Simulation summary

We ran LAK on Co2Ni2GeSi3 (Amm2) (remark: doubtful: it includes the strain energy of another functional's geometry) and found that its energy of mixing from Ni4GeSi3 and Co4GeSi3 in the Amm2 structure is -22.13 meV/atom.